amorphous InGaZnO4 of low density (5.53 g/cm³), Ga atom (neighbours O at 1.82, 1.86 and 1.86 Å; H at 1.58 Å; nearest metal Zn at 3.13 Å; 1.58 Å from the defect) at an O vacancy holding one H (charge 0; as H on metal; the missing O was bonded to 1 In and 2 Ga; nearest metals Ga at 1.7 Å, In at 2.3 Å, Ga at 2.5 Å, Ga at 3.5 Å and Zn at 3.6 Å) by LAK on r²SCAN geometries (remark: not checked against measurements; a learned potential made the glass; it may ionize in a larger cell; the isotropic part lacks core polarization; this form is never the stable one in HSE06) → isotropic ⁶⁹Ga hyperfine coupling 97.0 MHz, principal ⁶⁹Ga hyperfine value (smallest in size) 90.0 MHz, principal ⁶⁹Ga hyperfine value (middle in size) 91.0 MHz, principal ⁶⁹Ga hyperfine value (largest in size) 110 MHz